DFT results

r2SCAN+rVV10 gives SiB2O5 (space group P21, No. 4) a bulk modulus of 29 GPa.